Calculations on neutral Y_{Sc} in Y3Sc2Al3O12 garnet (cell size N_atoms = 80) with HSE06 yield an average displacement of first-nearest-neighbor atoms away from the defect site of 0.109 angstrom and a greatest distance moved by any host atom of 0.114 angstrom. Calculations on neutral N_{i} in Ti8N4O in P-4m2, #115 (cell size N_atoms = 26) with TM yield an average DOS within approximately ±0.4 eV of the Fermi level of 0.554 states/eV per atom. With PBEsol, we obtain for a (100)-oriented slab of CaPdNiP2 (approx. thickness 8 Å, Ba instead of the outermost Ca) an average DOS within approximately ±0.2 eV of the Fermi level of 0.416 states/eV per atom. With r²SCAN, we obtain for Au_{Pt} (4-fold site) in La2CoPt3Ge4 in C222, #21 (1 in every 9 substituted) a substitutional energy of 0.99 eV. With N12, we obtain for neutral Ir_{i} in Sr2IrCu3Ga4 in P-4m2, #115 (relative to the pure elements, supercell of 30 atoms) (remark: doubtful: it includes the strain energy of another functional's geometry) a formation energy of 0.72 eV. With r²SCAN+D3(BJ), we obtain for the Ga2Al3O8(100) surface in C2/m, #12 (d_slab = 13.5 Å) an average DOS within approximately ±0.2 eV of the Fermi level of 0.552 states/eV per atom. Calculations on Mn_{Fe} in Fe2AlB2 MAB phase (1 in every 10 substituted) with HSE06 yield an average DOS within approximately ±0.4 eV of the Fermi level of 0.118 states/eV per atom, a near-E_F spin polarization of 1.90 %, a net spin magnetisation per cell of 18 μB and a largest single-site spin moment (m_max) of 3.192 μB. With r²SCAN, we obtain for AgZnPSO3 in P1 a formation energy of -1.44 eV/atom. With BEEF-vdW, we obtain for the (110) surface of Fe4ZnGa in C2/m (10.5 Å film) a magnetization M of 1.63 Bohr magnetons per atom. With PET-OMat-S+D3(BJ) (machine-learned potential), we obtain for Se substituting for P (site 2 of 3) in In3Ga4P3As4 in Cm (1 in 9) a substitutional energy of -0.19 eV. With PET-MAD-S 1.6 (machine-learned potential), we obtain for AgCd2AlSe4 in I-42m, #121 an arithmetic mean of the Voigt and Reuss shear moduli of 16.48 GPa, a polycrystalline Young's modulus (Hill) of 44.64 GPa, an elastic stiffness coefficient c11 of 65.88 GPa, an elastic stiffness coefficient c12 of 44.33 GPa, an elastic stiffness coefficient c13 of 44.83 GPa and an elastic stiffness coefficient c33 of 61.29 GPa. Calculations on CoCl3 in C2/m, #12 with GLLB-SC yield a calculated band-gap energy of 2.23 eV.